Computed values

Crystal & Symmetry & Case & Method & Result \\
\hline
Sn3GeS4Se4 & P2/m & - & r²SCAN+D3(BJ) & lattice constant a 6.115 Å; lattice constant b 3.685 Å; lattice constant c 12.74 Å; density 5.049 g/cm³; mean distance to the nearest neighbour 2.562 Å; β of the conventional cell 90.72 ° \\
Nb6C5N & P-31m & under biaxial strain of -0.5% in the (0001) plane & DFT (r2SCAN) & lattice constant a 5.329 Å; lattice constant c 5.382 Å; density 7.921 g/cm³; mean distance to the nearest neighbour 2.222 Å; shortest distance from C to its first shell of neighbours 2.216 Å; longest distance from C to its first shell of neighbours 2.239 Å \\